crystal	symmetry	functional	remark	net magnetic moment μ [Bohr magnetons per atom]
tetragonal Y₄HfN₄	I4/m, tetragonal	r2SCAN	-	0.00
wurtzite GaP	P6₃mc, hexagonal	r2SCAN+rVV10	-	0.00
monoclinic BaFeTeO₆	C2, monoclinic	r2SCANh	the magnetic order is undecided	0.00
tetragonal BaMg₈Al₄	I4/mmm, tetragonal	revTPSS	-	0.00
Cs16ClF15	Fm-3m	r2SCAN	-	0.00
cubic Mg₆Cd₂O	Fm-3m, cubic	r2SCAN+rVV10	-	0.00
monoclinic K₂MoO₄	C2/m, monoclinic	HSE06	-	0.00
monoclinic LiPdAu₂O₄	C2/m, monoclinic	r2SCAN	-	0.00
Sc2Ge2O7	Fd-3m	PBE0	-	0.00
tetragonal ZrNi₂Rh	P4/mmm, tetragonal	r2SCAN	-	0.15
rhombohedral Pb₃CoSn₁₂Te₁₆	R3m, rhombohedral	r2SCAN+rVV10	-	0.00
KPd4Sn2	I4/mcm	r2SCAN	-	0.00
tetragonal Cd₄BeSe₅	I-4, tetragonal	LDA	-	0.00
rhombohedral Y₄Ir₂Cl	R-3m, rhombohedral	r2SCAN+D4	the magnetic order is undecided	0.08
triclinic Ag₂₄Mg₇InF₄₈	P-1, triclinic	r2SCAN	the magnetic order is undecided	0.09
orthorhombic Bi₃ScO₆	Iba2, orthorhombic	r2SCAN	-	0.00